Relaxed structures from a DFT study of W substituting for Al at the coincidence interface of NiAl(110) with N-terminated wurtzite AlN(000-1)

They can include metastable forms and reference structures, such as a clean host or a free molecule. Learned potentials proposed many of the starting structures, and made any amorphous part.

A slab (Al97N44Ni54W, net moment 6.8 μB), relaxed in r2SCAN with the first 38 atoms held:
196
Lattice="0 8.0993 0 -11.4542 0 0 0 0 35.66" pbc="T T F"
N -9.78 0.406 13.835
N -4.585 1.871 13.835
N -7.696 2.583 13.781
N -10.831 3.317 13.76
N -2.509 4.079 13.802
N -5.62 4.825 13.829
N -8.712 5.543 13.826
N -0.382 6.274 13.809
N -3.549 7.023 13.772
N -6.683 7.758 13.758
N -1.451 1.138 13.863
Al -2.155 5.847 14.304
Al -3.206 0.655 14.429
Al -6.334 1.389 14.372
Al -9.443 2.183 14.405
Al -10.458 5.036 14.375
Al -5.301 6.611 14.374
Al -1.115 2.923 14.454
Al -4.247 3.633 14.496
Al -7.349 4.309 14.469
Al -8.4 7.311 14.474
Al -0.059 8.02 14.504
Ni -9.267 3.592 16.743
Ni -6.362 7.704 16.664
Ni -3.523 7.71 16.779
Al -7.821 1.606 16.923
Al -4.938 1.633 16.898
Al -2.098 1.623 16.938
Ni -6.432 3.643 16.889
Ni -0.684 3.629 16.87
Ni -3.584 3.658 16.941
Ni -9.199 7.661 16.92
Al -10.706 1.596 16.952
Al -10.674 5.668 17.004
Al -7.819 5.661 16.959
Al -4.978 5.652 16.973
Al -2.094 5.662 17.019
Ni -0.631 7.693 16.954
N -6.326 1.444 6.546
N -4.243 3.665 6.542
N -10.491 5.133 6.515
N -0.078 8.073 6.5
N -3.202 0.722 6.624
N -9.449 2.194 6.629
N -1.124 2.918 6.631
N -7.367 4.394 6.619
N -2.156 5.873 6.639
N -5.283 6.605 6.552
N -8.406 7.347 6.626
Al -9.85 0.406 6.948
Al -1.403 1.104 6.947
Al -4.622 1.936 6.921
Al -5.57 4.859 6.919
Al -0.35 6.331 6.904
Al -6.606 7.796 6.928
Al -7.655 2.588 6.962
Al -10.818 3.434 6.965
Al -2.547 4.088 6.974
Al -8.801 5.559 6.952
Al -3.589 7.039 6.976
N -9.772 0.4 8.892
N -1.465 1.147 8.892
N -4.56 1.859 8.895
N -7.714 2.622 8.901
N -10.828 3.327 8.91
N -2.481 4.087 8.912
N -5.63 4.804 8.892
N -8.729 5.556 8.896
N -0.418 6.29 8.902
N -3.518 7.028 8.92
N -6.675 7.759 8.903
Al -3.197 0.696 9.441
Al -6.317 1.422 9.38
Al -9.447 2.153 9.433
Al -1.122 2.892 9.439
Al -4.247 3.627 9.395
Al -7.361 4.376 9.434
Al -10.489 5.109 9.389
Al -2.142 5.844 9.442
Al -5.292 6.57 9.381
Al -8.406 7.315 9.43
Al -0.08 8.052 9.394
N -6.322 1.446 11.326
N -9.449 2.172 11.346
N -4.25 3.654 11.337
N -10.48 5.123 11.338
N -5.29 6.594 11.326
N -8.425 7.332 11.349
N -0.082 8.081 11.344
N -3.198 0.718 11.365
N -1.13 2.911 11.353
N -7.366 4.388 11.355
N -2.156 5.861 11.37
Al -6.671 7.782 11.837
Al -9.792 0.419 11.903
Al -1.453 1.158 11.92
Al -4.584 1.901 11.886
Al -7.701 2.623 11.862
Al -10.831 3.359 11.854
Al -2.51 4.093 11.883
Al -5.62 4.838 11.889
Al -8.735 5.574 11.894
Al -0.396 6.315 11.871
Al -3.549 7.052 11.851
Ni -9.243 1.587 18.949
Ni -6.39 1.628 18.948
Al -10.67 3.628 18.889
Al -7.841 3.628 18.888
Al -4.981 3.64 18.931
Al -2.097 3.641 18.924
Al -10.671 7.684 18.942
Al -7.791 7.686 18.894
Al -4.975 7.698 18.857
Al -2.119 7.694 18.914
Ni -3.545 1.632 18.976
Ni -0.671 1.61 18.974
Ni -9.226 5.66 18.997
Ni -6.405 5.65 19.002
Ni -3.558 5.671 18.975
Ni -0.65 5.664 18.977
Ni -9.25 3.634 20.926
Ni -0.656 3.637 20.929
Ni -6.39 7.687 20.933
Ni -3.541 7.69 20.939
Al -10.683 1.612 20.965
Al -7.825 1.607 20.96
Al -4.969 1.611 20.96
Al -2.096 1.611 20.973
Ni -6.409 3.637 20.965
Ni -3.532 3.641 20.965
Al -10.682 5.659 20.989
Al -7.829 5.664 20.997
Al -4.965 5.667 20.98
Al -2.093 5.667 20.981
Ni -9.247 7.688 20.981
Ni -0.665 7.688 20.971
Ni -9.262 1.597 22.976
Ni -6.396 1.615 22.967
Ni -3.539 1.616 22.969
Ni -0.648 1.606 22.99
Al -10.678 3.634 22.987
Al -7.846 3.631 22.981
Al -4.973 3.635 22.973
Al -2.076 3.639 22.976
Ni -6.397 5.644 22.996
Ni -9.268 5.665 23.029
Ni -3.532 5.652 22.99
Ni -0.644 5.664 23.019
Al -10.687 7.683 23.012
Al -7.811 7.683 22.997
Al -4.97 7.684 22.983
Al -2.099 7.684 22.998
Al -7.815 1.606 24.988
Al -4.984 1.616 24.998
Al -2.117 1.605 24.955
Ni -9.226 3.625 25.011
Ni -6.42 3.646 25.002
Ni -3.548 3.643 24.963
Ni -0.655 3.631 25.002
Al -7.818 5.667 25.017
Al -4.979 5.676 25.008
Al -2.105 5.679 24.996
Ni -9.25 7.675 25.033
Ni -3.572 7.693 25.023
Al -10.672 1.646 25.053
Al -10.672 5.613 25.111
Ni -6.389 7.694 25.054
Ni -0.607 7.686 25.087
Ni -0.763 1.64 26.948
Al -2.134 3.665 26.948
Ni -9.221 1.574 26.977
Ni -3.541 1.62 26.965
Ni -6.401 1.684 27.012
Al -4.946 3.667 26.961
Ni -6.424 5.671 27.035
Ni -3.566 5.708 27.002
Ni -0.743 5.682 27.037
Al -2.118 7.707 27.004
Al -7.907 3.592 27.117
Ni -10.6 3.672 27.092
Ni -9.152 5.766 27.062
Al -5.024 7.719 27.133
Al -7.787 7.753 27.136
W -10.629 7.711 27.19
Al -10.766 1.824 28.85
Ni -6.19 3.717 28.89
Ni -3.512 3.679 28.914
Ni -0.841 3.68 28.854
Ni -3.463 7.727 28.941
Al -4.928 1.647 29.029
Al -10.684 5.502 28.972
Ni -0.743 7.718 28.962
Al -7.885 5.388 29.086
Al -4.928 5.724 29.097
Al -2.136 1.648 29.164
Al -2.133 5.704 29.19

A slab (Al97N44Ni54W, net moment 6.8 μB), relaxed in r2SCAN with the first 38 atoms held:
196
Lattice="0 8.0993 0 -11.4542 0 0 0 0 35.66" pbc="T T F"
N -9.78 0.406 13.835
N -4.585 1.871 13.835
N -7.696 2.583 13.781
N -10.831 3.317 13.76
N -2.509 4.079 13.802
N -5.62 4.825 13.829
N -8.712 5.543 13.826
N -0.382 6.274 13.809
N -3.549 7.023 13.772
N -6.683 7.758 13.758
N -1.451 1.138 13.863
Al -2.155 5.847 14.304
Al -3.206 0.655 14.429
Al -6.334 1.389 14.372
Al -9.443 2.183 14.405
Al -10.458 5.036 14.375
Al -5.301 6.611 14.374
Al -1.115 2.923 14.454
Al -4.247 3.633 14.496
Al -7.349 4.309 14.469
Al -8.4 7.311 14.474
Al -0.059 8.02 14.504
Ni -9.267 3.592 16.743
Ni -6.362 7.704 16.664
Ni -3.523 7.71 16.779
Al -7.821 1.606 16.923
Al -4.938 1.633 16.898
Al -2.098 1.623 16.938
Ni -6.432 3.643 16.889
Ni -0.684 3.629 16.87
Ni -3.584 3.658 16.941
Ni -9.199 7.661 16.92
Al -10.706 1.596 16.952
Al -10.674 5.668 17.004
Al -7.819 5.661 16.959
Al -4.978 5.652 16.973
Al -2.094 5.662 17.019
Ni -0.631 7.693 16.954
N -6.326 1.444 6.547
N -4.243 3.665 6.541
N -10.492 5.133 6.515
N -0.078 8.073 6.501
N -3.202 0.723 6.624
N -9.449 2.194 6.629
N -1.124 2.918 6.631
N -7.367 4.394 6.619
N -2.156 5.873 6.64
N -5.283 6.605 6.552
N -8.406 7.347 6.626
Al -9.85 0.407 6.948
Al -1.403 1.105 6.947
Al -4.621 1.937 6.921
Al -5.57 4.858 6.919
Al -0.35 6.331 6.904
Al -6.606 7.796 6.928
Al -7.655 2.588 6.962
Al -10.818 3.434 6.965
Al -2.547 4.087 6.973
Al -8.801 5.559 6.952
Al -3.589 7.039 6.977
N -9.772 0.4 8.892
N -1.465 1.147 8.892
N -4.56 1.859 8.894
N -7.714 2.622 8.901
N -10.828 3.327 8.91
N -2.481 4.087 8.912
N -5.63 4.804 8.892
N -8.729 5.556 8.896
N -0.418 6.29 8.902
N -3.518 7.028 8.921
N -6.675 7.759 8.904
Al -3.197 0.696 9.441
Al -6.317 1.422 9.38
Al -9.447 2.153 9.433
Al -1.122 2.892 9.439
Al -4.247 3.627 9.395
Al -7.361 4.376 9.435
Al -10.489 5.109 9.389
Al -2.142 5.844 9.442
Al -5.292 6.57 9.381
Al -8.406 7.315 9.431
Al -0.08 8.052 9.394
N -6.322 1.446 11.326
N -9.449 2.172 11.346
N -4.25 3.654 11.337
N -10.48 5.123 11.338
N -5.29 6.594 11.326
N -8.425 7.333 11.349
N -0.082 8.081 11.344
N -3.198 0.718 11.366
N -1.13 2.911 11.353
N -7.366 4.388 11.355
N -2.156 5.861 11.37
Al -6.671 7.783 11.837
Al -9.792 0.42 11.903
Al -1.453 1.159 11.92
Al -4.584 1.901 11.886
Al -7.701 2.623 11.862
Al -10.831 3.36 11.854
Al -2.51 4.093 11.883
Al -5.62 4.838 11.889
Al -8.735 5.574 11.894
Al -0.396 6.315 11.871
Al -3.549 7.051 11.851
Ni -9.239 1.585 18.945
Ni -6.386 1.629 18.949
Al -10.669 3.628 18.893
Al -7.839 3.628 18.891
Al -4.981 3.64 18.931
Al -2.099 3.641 18.926
Al -10.67 7.684 18.942
Al -7.789 7.686 18.893
Al -4.974 7.697 18.854
Al -2.122 7.694 18.913
Ni -3.55 1.634 18.977
Ni -0.674 1.608 18.972
Ni -6.401 5.648 19.006
Ni -9.223 5.663 18.997
Ni -3.561 5.669 18.975
Ni -0.653 5.665 18.977
Ni -9.246 3.633 20.929
Ni -0.657 3.637 20.933
Ni -6.385 7.689 20.929
Ni -3.545 7.69 20.939
Al -10.68 1.611 20.956
Al -7.821 1.609 20.958
Al -4.967 1.614 20.965
Al -2.103 1.612 20.971
Ni -6.404 3.638 20.976
Ni -3.536 3.641 20.969
Al -10.68 5.66 20.982
Al -7.824 5.663 20.998
Al -4.964 5.665 20.989
Al -2.099 5.666 20.982
Ni -9.24 7.687 20.979
Ni -0.671 7.688 20.966
Ni -9.252 1.593 22.972
Ni -6.391 1.619 22.962
Ni -3.543 1.625 22.977
Ni -0.656 1.601 22.97
Al -10.677 3.635 22.97
Al -7.839 3.633 22.993
Al -4.976 3.637 23.004
Al -2.074 3.639 22.982
Ni -6.392 5.644 23.003
Ni -3.536 5.646 23.001
Ni -9.261 5.672 23.025
Ni -0.651 5.668 23.006
Al -10.683 7.683 22.991
Al -7.809 7.684 22.994
Al -4.964 7.685 22.998
Al -2.117 7.682 22.997
Al -10.681 1.631 24.994
Al -7.81 1.606 24.99
Al -4.984 1.621 25.026
Al -2.106 1.606 24.952
Ni -9.253 3.631 25.015
Ni -6.44 3.641 25.043
Ni -3.524 3.645 24.972
Ni -0.613 3.633 25.018
Al -7.817 5.667 25.021
Al -4.978 5.668 25.044
Al -2.09 5.676 24.999
Ni -9.26 7.685 25.033
Ni -6.396 7.69 25.041
Ni -0.632 7.684 25.01
Al -10.675 5.633 25.064
Ni -3.594 7.693 25.094
Ni -9.28 1.585 26.911
Ni -0.688 1.629 26.91
Ni -3.469 1.611 26.981
Al -4.927 3.661 26.976
Al -2.063 3.657 26.956
Ni -9.203 5.714 27.012
Ni -3.479 5.7 27.03
Ni -0.658 5.684 27.017
Al -2.065 7.702 27.001
Ni -6.431 1.645 27.057
Al -7.96 3.571 27.136
Ni -10.605 3.658 27.111
Ni -6.467 5.698 27.087
Al -10.643 7.695 27.112
Al -7.846 7.74 27.125
W -5.032 7.71 27.196
Al -10.755 1.828 28.815
Ni -6.213 3.708 28.887
Ni -3.468 3.673 28.907
Ni -0.818 3.685 28.895
Ni -0.733 7.731 28.918
Al -4.902 1.675 29.036
Al -10.662 5.517 28.958
Ni -3.458 7.718 28.978
Al -7.914 5.399 29.08
Al -4.918 5.671 29.102
Al -2.082 1.641 29.158
Al -2.068 5.713 29.19

A slab (Al97N44Ni54W, net moment 6.8 μB), relaxed in r2SCAN with the first 38 atoms held:
196
Lattice="0 8.0993 0 -11.4542 0 0 0 0 35.66" pbc="T T F"
N -9.78 0.406 13.835
N -4.585 1.871 13.835
N -7.696 2.583 13.781
N -10.831 3.317 13.76
N -2.509 4.079 13.802
N -5.62 4.825 13.829
N -8.712 5.543 13.826
N -0.382 6.274 13.809
N -3.549 7.023 13.772
N -6.683 7.758 13.758
N -1.451 1.138 13.863
Al -2.155 5.847 14.304
Al -3.206 0.655 14.429
Al -6.334 1.389 14.372
Al -9.443 2.183 14.405
Al -10.458 5.036 14.375
Al -5.301 6.611 14.374
Al -1.115 2.923 14.454
Al -4.247 3.633 14.496
Al -7.349 4.309 14.469
Al -8.4 7.311 14.474
Al -0.059 8.02 14.504
Ni -9.267 3.592 16.743
Ni -6.362 7.704 16.664
Ni -3.523 7.71 16.779
Al -7.821 1.606 16.923
Al -4.938 1.633 16.898
Al -2.098 1.623 16.938
Ni -6.432 3.643 16.889
Ni -0.684 3.629 16.87
Ni -3.584 3.658 16.941
Ni -9.199 7.661 16.92
Al -10.706 1.596 16.952
Al -10.674 5.668 17.004
Al -7.819 5.661 16.959
Al -4.978 5.652 16.973
Al -2.094 5.662 17.019
Ni -0.631 7.693 16.954
N -6.326 1.444 6.546
N -4.243 3.665 6.541
N -10.491 5.133 6.515
N -0.078 8.073 6.501
N -3.202 0.723 6.624
N -9.449 2.194 6.629
N -1.124 2.918 6.631
N -7.367 4.394 6.619
N -2.156 5.873 6.64
N -5.283 6.605 6.553
N -8.406 7.347 6.626
Al -9.85 0.407 6.948
Al -1.403 1.105 6.947
Al -4.621 1.936 6.921
Al -5.57 4.858 6.919
Al -0.35 6.331 6.904
Al -6.606 7.797 6.928
Al -7.655 2.588 6.962
Al -10.818 3.434 6.965
Al -2.547 4.088 6.974
Al -8.801 5.559 6.952
Al -3.588 7.039 6.977
N -9.772 0.4 8.892
N -1.465 1.147 8.892
N -4.56 1.859 8.894
N -7.714 2.622 8.901
N -10.828 3.327 8.91
N -2.481 4.087 8.912
N -5.63 4.804 8.892
N -8.729 5.556 8.896
N -0.418 6.29 8.902
N -3.518 7.028 8.921
N -6.675 7.759 8.904
Al -3.197 0.696 9.441
Al -6.317 1.422 9.38
Al -9.447 2.153 9.433
Al -1.121 2.892 9.439
Al -4.247 3.627 9.395
Al -7.362 4.376 9.434
Al -10.489 5.109 9.389
Al -2.142 5.844 9.442
Al -5.292 6.57 9.381
Al -8.406 7.315 9.431
Al -0.08 8.052 9.394
N -6.322 1.446 11.326
N -9.449 2.172 11.346
N -4.25 3.654 11.337
N -10.48 5.123 11.338
N -5.29 6.594 11.326
N -8.425 7.333 11.349
N -0.082 8.081 11.344
N -3.198 0.718 11.366
N -1.13 2.911 11.353
N -7.366 4.388 11.355
N -2.156 5.861 11.37
Al -6.671 7.783 11.837
Al -9.792 0.42 11.903
Al -1.453 1.159 11.92
Al -4.584 1.901 11.886
Al -7.701 2.623 11.862
Al -10.831 3.36 11.855
Al -2.51 4.093 11.883
Al -5.62 4.838 11.889
Al -8.735 5.574 11.894
Al -0.396 6.315 11.871
Al -3.549 7.052 11.851
Al -4.976 7.699 18.848
Ni -9.238 1.587 18.946
Ni -6.387 1.628 18.95
Al -10.669 3.629 18.895
Al -7.838 3.629 18.894
Al -4.98 3.642 18.935
Al -2.1 3.642 18.927
Al -10.669 7.685 18.939
Al -7.79 7.687 18.891
Al -2.12 7.695 18.909
Ni -3.55 1.632 18.976
Ni -0.674 1.609 18.972
Ni -9.221 5.661 18.994
Ni -6.401 5.652 19.004
Ni -3.562 5.674 18.977
Ni -0.652 5.666 18.977
Ni -9.245 3.634 20.937
Ni -0.66 3.637 20.936
Ni -6.386 7.69 20.921
Ni -3.547 7.692 20.923
Al -10.68 1.614 20.955
Al -7.821 1.612 20.959
Al -4.968 1.615 20.965
Al -2.102 1.616 20.968
Ni -6.401 3.637 20.985
Ni -3.537 3.644 20.984
Al -10.681 5.66 20.98
Al -7.824 5.661 20.999
Al -4.965 5.666 20.989
Al -2.098 5.665 20.979
Ni -9.239 7.688 20.971
Ni -0.669 7.69 20.96
Ni -9.255 1.595 22.972
Ni -6.389 1.607 22.966
Ni -3.54 1.615 22.971
Ni -0.657 1.602 22.968
Al -10.679 3.637 22.973
Al -7.84 3.634 22.997
Al -4.972 3.636 23.019
Al -2.079 3.64 22.994
Ni -6.39 5.648 23.006
Ni -9.265 5.67 23.02
Ni -3.534 5.653 22.999
Ni -0.654 5.672 23.007
Al -10.683 7.684 22.982
Al -7.81 7.683 22.99
Al -4.967 7.684 22.984
Al -2.11 7.684 22.979
Al -10.681 1.642 24.995
Al -7.819 1.607 24.985
Al -4.98 1.626 25.018
Al -2.104 1.614 24.952
Ni -9.252 3.631 25.022
Ni -3.535 3.644 25.047
Ni -0.619 3.635 25.014
Al -7.825 5.678 25.014
Al -4.975 5.672 25.042
Al -2.087 5.675 25.003
Ni -9.268 7.684 25.017
Ni -6.392 7.7 25.028
Ni -3.559 7.693 25.008
Ni -0.63 7.688 25.006
Ni -6.453 3.65 25.082
Al -10.677 5.626 25.066
Ni -9.275 1.586 26.917
Ni -0.686 1.621 26.913
Ni -6.447 1.68 27.023
Ni -3.483 1.651 26.992
Al -2.034 3.674 26.982
Ni -9.2 5.726 27.013
Ni -3.497 5.702 27.038
Ni -0.65 5.717 27.028
Al -2.078 7.715 26.976
Ni -10.618 3.669 27.127
W -4.982 3.666 27.107
Ni -6.476 5.67 27.069
Al -10.633 7.706 27.105
Al -7.837 7.743 27.104
Al -5.026 7.72 27.106
Al -7.978 3.581 27.185
Al -10.75 1.84 28.819
Ni -0.823 3.704 28.937
Ni -3.457 7.747 28.907
Ni -0.722 7.753 28.898
Ni -3.446 3.703 28.971
Ni -6.221 3.785 29.04
Al -10.658 5.521 28.969
Al -4.89 1.625 29.051
Al -7.921 5.511 29.095
Al -4.899 5.799 29.129
Al -2.082 1.651 29.176
Al -2.07 5.748 29.2

A slab (Al97N44Ni54W, net moment 6.8 μB), relaxed in r2SCAN with the first 38 atoms held:
196
Lattice="0 8.0993 0 -11.4542 0 0 0 0 35.66" pbc="T T F"
N -9.78 0.406 13.835
N -4.585 1.871 13.835
N -7.696 2.583 13.781
N -10.831 3.317 13.76
N -2.509 4.079 13.802
N -5.62 4.825 13.829
N -8.712 5.543 13.826
N -0.382 6.274 13.809
N -3.549 7.023 13.772
N -6.683 7.758 13.758
N -1.451 1.138 13.863
Al -2.155 5.847 14.304
Al -3.206 0.655 14.429
Al -6.334 1.389 14.372
Al -9.443 2.183 14.405
Al -10.458 5.036 14.375
Al -5.301 6.611 14.374
Al -1.115 2.923 14.454
Al -4.247 3.633 14.496
Al -7.349 4.309 14.469
Al -8.4 7.311 14.474
Al -0.059 8.02 14.504
Ni -9.267 3.592 16.743
Ni -6.362 7.704 16.664
Ni -3.523 7.71 16.779
Al -7.821 1.606 16.923
Al -4.938 1.633 16.898
Al -2.098 1.623 16.938
Ni -6.432 3.643 16.889
Ni -0.684 3.629 16.87
Ni -3.584 3.658 16.941
Ni -9.199 7.661 16.92
Al -10.706 1.596 16.952
Al -10.674 5.668 17.004
Al -7.819 5.661 16.959
Al -4.978 5.652 16.973
Al -2.094 5.662 17.019
Ni -0.631 7.693 16.954
N -6.326 1.444 6.546
N -4.243 3.665 6.541
N -10.491 5.133 6.515
N -0.078 8.073 6.5
N -3.202 0.723 6.624
N -9.449 2.194 6.63
N -1.124 2.918 6.631
N -7.366 4.394 6.619
N -2.156 5.873 6.639
N -5.283 6.605 6.553
N -8.406 7.347 6.625
Al -9.85 0.407 6.948
Al -1.403 1.104 6.947
Al -4.622 1.936 6.921
Al -5.57 4.859 6.919
Al -0.35 6.331 6.904
Al -6.606 7.796 6.928
Al -7.655 2.587 6.962
Al -10.818 3.434 6.966
Al -2.547 4.087 6.974
Al -8.8 5.559 6.952
Al -3.588 7.039 6.977
N -9.772 0.4 8.892
N -1.465 1.147 8.892
N -4.56 1.859 8.895
N -7.714 2.622 8.901
N -10.828 3.327 8.91
N -2.482 4.087 8.912
N -5.63 4.804 8.892
N -8.729 5.556 8.896
N -0.418 6.289 8.902
N -3.518 7.028 8.92
N -6.675 7.759 8.903
Al -3.197 0.696 9.441
Al -6.317 1.422 9.38
Al -9.447 2.153 9.433
Al -1.122 2.892 9.439
Al -4.247 3.627 9.395
Al -7.362 4.376 9.434
Al -10.489 5.109 9.389
Al -2.142 5.844 9.442
Al -5.292 6.57 9.381
Al -8.406 7.314 9.43
Al -0.08 8.052 9.394
N -6.322 1.446 11.326
N -9.449 2.172 11.346
N -4.25 3.654 11.337
N -10.48 5.123 11.338
N -5.29 6.594 11.326
N -8.425 7.332 11.349
N -0.082 8.081 11.344
N -3.198 0.718 11.366
N -1.13 2.911 11.353
N -7.366 4.388 11.355
N -2.156 5.861 11.37
Al -6.671 7.782 11.837
Al -9.792 0.419 11.903
Al -1.453 1.158 11.92
Al -4.584 1.901 11.886
Al -7.701 2.623 11.862
Al -10.831 3.359 11.855
Al -2.51 4.093 11.882
Al -5.62 4.838 11.889
Al -8.735 5.573 11.894
Al -0.396 6.315 11.871
Al -3.549 7.052 11.851
Ni -9.241 1.586 18.947
Ni -6.387 1.629 18.948
Al -10.669 3.628 18.891
Al -7.84 3.628 18.89
Al -4.982 3.641 18.93
Al -2.097 3.641 18.921
Al -10.671 7.684 18.943
Al -7.79 7.687 18.895
Al -4.974 7.698 18.856
Al -2.121 7.694 18.914
Ni -3.548 1.634 18.977
Ni -0.673 1.61 18.975
Ni -6.403 5.65 19.003
Ni -9.224 5.662 18.996
Ni -3.559 5.67 18.975
Ni -0.652 5.664 18.976
Ni -9.248 3.633 20.927
Ni -0.657 3.638 20.926
Ni -6.387 7.688 20.931
Ni -3.543 7.691 20.943
Al -10.681 1.612 20.961
Al -7.822 1.609 20.959
Al -4.968 1.613 20.965
Al -2.101 1.614 20.972
Ni -6.405 3.638 20.971
Ni -3.534 3.644 20.96
Al -10.681 5.662 20.985
Al -7.827 5.664 20.998
Al -4.965 5.668 20.985
Al -2.096 5.667 20.98
Ni -9.242 7.689 20.983
Ni -0.669 7.691 20.974
Ni -9.256 1.598 22.975
Ni -6.391 1.623 22.967
Ni -3.536 1.623 22.976
Ni -0.659 1.608 22.978
Al -10.679 3.637 22.973
Al -7.843 3.634 22.982
Al -4.97 3.638 22.986
Al -2.078 3.641 22.978
Ni -6.395 5.643 23.002
Ni -3.529 5.65 22.994
Ni -9.265 5.671 23.03
Ni -0.652 5.667 23.01
Al -10.684 7.685 23
Al -7.809 7.686 22.996
Al -4.968 7.686 22.99
Al -2.108 7.685 23.007
Al -10.677 1.649 25.015
Al -7.812 1.604 24.985
Al -4.986 1.624 25.01
Al -2.109 1.606 24.973
Ni -9.233 3.632 25.012
Ni -6.442 3.649 25.024
Ni -3.531 3.645 24.966
Ni -0.646 3.634 24.99
Al -7.818 5.677 25.016
Al -4.978 5.669 25.016
Al -2.096 5.68 25.016
Ni -9.255 7.686 25.03
Ni -6.396 7.695 25.042
Al -10.674 5.618 25.082
Ni -3.575 7.692 25.074
Ni -0.613 7.684 25.058
Ni -9.249 1.589 26.93
Ni -3.549 1.612 26.994
Ni -0.682 1.645 26.953
Ni -6.43 1.678 27.027
Al -4.951 3.662 26.968
Al -2.099 3.67 26.957
Ni -9.164 5.717 27.021
Ni -6.439 5.662 27.041
Ni -3.585 5.723 27.037
Ni -10.602 3.674 27.079
Ni -0.65 5.697 27.06
Al -10.601 7.702 27.144
Al -7.818 7.745 27.104
Al -5.062 7.722 27.144
W -2.078 7.71 27.088
Al -7.947 3.571 27.152
Al -10.705 1.88 28.845
Ni -6.207 3.732 28.897
Ni -3.513 3.68 28.908
Ni -0.813 3.689 28.872
Al -10.627 5.469 28.987
Ni -3.506 7.734 28.986
Ni -0.689 7.729 28.985
Al -4.952 1.65 29.062
Al -2.107 1.684 29.149
Al -7.881 5.445 29.052
Al -4.94 5.725 29.144
Al -2.107 5.676 29.182
